Tl₄Mo₅O₁₇ [P1̄] by r²SCAN → mh at 15° to [100] 1.6 m_e, hole mass along an axis tilted 14° from [11̄0] 4.7 m_e, hole eff. mass (4° from ab-plane normal) 17 m_e